First-principles data

According to PET-OMAD-S (machine-learned potential), VSi in P2_13 has a maximum phonon frequency at Γ (simulation cell) of 456.1 cm^-1.
At the HSE06 hybrid DFT level, Sr2NiCuP2 in P-6m2 shows an elastic stiffness constant C33 of 120.7 GPa, an elastic stiffness constant C44 of 41.29 GPa, a ν_VRH of 0.262, a longitudinal sound velocity vl (polycrystalline) of 5.199 km s⁻¹, a transverse sound velocity vt of the polycrystalline aggregate of 2.953 km s⁻¹ and a Debye temperature from elastic constants of 358.0 K.
According to LAK, Mg3Sc2Fe in P4/mmm has a V/N of 20.6 Å³ per atom.
According to r2SCAN meta-GGA, Ta5Pd2 in I4/mmm (ε_biax = +2.4% in the (001) plane, all other strains zero) has a near-Fermi-level density of states (DOS, window half-width ≈ 0.2 eV) of 0.866 states/eV per atom, a ΔE vs. the undeformed cell of 26.99 meV atom⁻¹ and a mean in-plane normal stress in the tension-positive convention of 9.805 GPa.
At the PET-OMat-S (machine-learned potential) level, Hf4TaW3Si4 in I-42m shows a compression modulus of 187 GPa.
According to DFT (PBEsol), hexagonal BaBr2 in P-62m ([1-100] axis strained uniaxially by -3%) has a ΔE vs. the undeformed cell of 3.015 meV atom⁻¹ and a longitudinal stress in uniaxial tension (+) or compression (−) of -0.983 GPa.
According to r2SCAN meta-GGA, ordered MoAs1.75P0.25 in P3m1 has an enthalpy of formation of -0.27 eV atom⁻¹.
At the HSE06 hybrid DFT level, Zr2Co2FeNi in C2/m shows a net magnetization of 0.82 μB/atom.
At the PET-OMat-S+D3(BJ) (machine-learned potential) level, half-Heusler ZrIrSb (ε_biax = -3.6% in the (001) plane, all other strains zero) shows a ΔE vs. the undeformed cell of 67.77 meV atom⁻¹ and a mean in-plane normal stress in the tension-positive convention of -15.99 GPa.
At the SCAN+rVV10 level, NaTlTe2 in P-6m2 shows a V/N of 34.7 Å³ per atom.
According to DFT-LDA, CaZn3Te4 in P-4m2 has a calculated minimum direct energy gap of 1.110 eV.
According to r2SCANh, LiFeF4 in Cmmm ([100] axis strained uniaxially by +0.8%) has a calculated bandgap of 3.75 eV.
At the DFT-LDA level, WC-type ZrSe in P-6m2 shows an enthalpy of formation of -1.53 eV atom⁻¹.
At the DFT (PBEsol) level, ordered MgSe0.5Te0.5 in R-3m shows an elastic stiffness constant C13 of 32.96 GPa, an elastic stiffness constant C33 of 104.3 GPa, an elastic stiffness constant C44 of 39.05 GPa, a ν_VRH of 0.228, a longitudinal sound velocity vl (polycrystalline) of 4.811 km s⁻¹ and a transverse sound velocity vt of the polycrystalline aggregate of 2.854 km s⁻¹.
At the TM level, ZrSn3O8 in Pmmm (remark: doubtful: it includes the strain energy of another functional's geometry) shows an enthalpy of formation of -2.26 eV atom⁻¹.
At the r2SCAN+rVV10 level, Ge5Si3 in Pm (+3.6% biaxial strain in the (001) plane) shows a V/N of 22.8 Å³ per atom.